An In vacancy in amorphous In–Ga–Zn–O (14.3 at.% In, 14.3 at.% Ga, 14.3 at.% Zn and 57.1 at.% O) (mean over sites) was studied in hybrid DFT (HSE06) (remark: this method failed its lab check; a learned potential made the glass), where its effective correlation energy U (charge -2) equals -0.82 eV.